Simulation summary

We ran PBEsol on TiV5S6 in P-31m (remark: doubtful: the cell and its end members may not have kept one structure) and found that its mixing enthalpy with respect to P63/mmc TiS and P63/mmc VS is 5.412 meV atom⁻¹.